sodium ozonide (NaO3) (space group No. 44) / DFT-r2SCAN (remark: without LO-TO splitting) / highest phonon wavenumber at q = 0 (without LO–TO splitting) 1101 cm^-1
InSiO3(10-10) surface (space group No. 162) / DFT-r2SCAN / surface formation energy 0.96 J m-2
GaCoMn (space group No. 164), double counting: fixed, bands: r2scan, kelvin: 600 / r²SCAN+DMFT at 600 K with a fixed double counting, paramagnetic, with an assumed rate for phonons / DMFT-calculated specific electrical resistance at 600 K 179 micro-ohm cm / thermopower at 600 K from DMFT -8.3 μV K⁻¹
Al4Co5Fe (space group No. 123) / r²SCAN, with independent particles / thin-film extinction coefficient (k) at λ = 193 nm 1.95 / n_film(193 nm) 2.25 / layer thickness d (OD = 3, λ = 193 nm) 53 nm